[PBEsol] SiSn in P3m1: Debye temperature from elastic wave velocities = 318.9 K
[PBEsol] Y4AsSb2Se in P2/m: Debye temperature from elastic wave velocities = 307.5 K
[r²SCAN] Mg2HgSe2Te in Cm, no. 8: Debye temperature from elastic wave velocities = 188.9 K
[r²SCAN] Ni2Ag3 in Immm, on the lattice of Ni2Cu3: Debye temperature from elastic wave velocities = 420.1 K
[r²SCAN] SrCdSSe in R3m, no. 160: Debye temperature from elastic wave velocities = 231.2 K
[r²SCAN] Sc2TeS in P4/mmm, no. 123: Debye temperature from elastic wave velocities = 341.6 K
[PBEsol] ZnGaSnSb3 in Imm2, no. 44: Debye temperature from elastic wave velocities = 220.5 K
[r²SCAN] CsSrP in P4/nmm, no. 129: Debye temperature from elastic wave velocities = 156.5 K